First-principles data

Ni(111) with an adatom, added Ni atom (originally bonded to 3 Ni) carrying 2 hfac, 1.30 nm² cell
functional: r²SCAN+rVV10
remark: crowded by its periodic images
Bader charge on Ni: 1.01 e
net Bader charge of all ligands: -3.09 e
outward displacement Δz of the nickel atom: 0.25 Å
shortest bond distance from the Ni atom to the surface: 2.45 Å
CN of Ni to the surface (remaining bonds, excluding ligands): 2